Calculated properties

isolated slab with 8 metal-atom layers built from bulk ferroelectric Pca21 HfO2 in the (011) orientation, polar c axis, Cl⁻ adsorption on the positive face and H⁺ adsorption on the negative face, 1 of each per 37 Å² surface cell | r2SCAN on r2SCAN+rVV10 geometries (remark: not checked against measurements) | E_surf (mean of both faces, relative to the crystal and free HCl at 0 K): 1.2 J m-2 | ΔE vs. bulk m-phase (P21/c) and free HCl at 0 K: 398.5 meV per cation | bulk energy of the parent phase with respect to monoclinic P21/c bulk: 61.7 meV per cation
aqueous-phase reaction of H3PO4 with SiH3–NHSiH3 (hydrogen-rich nitride or polysilazane cluster model) that breaks the Si–N bond, 3 additional explicit water molecules, 1 M etchant, associative pathway, not the lowest path found | LC-ωPBE-D3(BJ)/SMD//B3LYP-D4 (remark: this method missed its lab check; rough, as a constrained structure stands in for a saddle; ωB97M-V's Si-N barriers are far below those from measured etch rates) | Gibbs free energy barrier at 25 °C (largest rise from the reactants or any preceding minimum): 62.0 kJ mol⁻¹
fluorinated β-Ga2O3(010), with 11.6 F per nm², ligand transfer F* + GeCl4 → Cl* + GeFCl3, which hands Cl to a top Ga atom (originally bonded to 3 F and 2 O), 1.37 nm² cell | rev-vdW-DF2//r2SCAN+rVV10 (remark: r2SCAN+rVV10 missed its lab check on barriers; the ligand ends on another atom; the surface is metastable, as it has a lower form) | effective barrier including desorption, defined as the largest rise from any state to a later state: 0.47 eV
ZrO2:(Sc,F) in the polar Pca2₁ phase, 6.25% cation-site Sc and 3.12% anion-site F, cell and ions relaxed to zero stress, single Zr30Sc2O62F2 SQS cell | r2SCAN (remark: not checked against measurements) | a lattice parameter: 5.282 Å | lattice parameter b: 5.069 Å | lattice parameter c: 5.101 Å